r2SCAN with semicore states run on amorphous InGaZnO4 (cooled at 270 K/ps), O atom (bonded to 3 In and 1 Zn at 1.88 to 2.33 Å), defect-free, quenched sample 6 (remark: such values missed their lab check; a learned potential made the glass) finished: ¹⁷O C_Q = 2.39 MHz